Calculated properties

PBEsol gives the (010) surface of Sr2PdO3 (space group Immm) (7.9 Å film) a surface energy γ of 1.18 J m-2.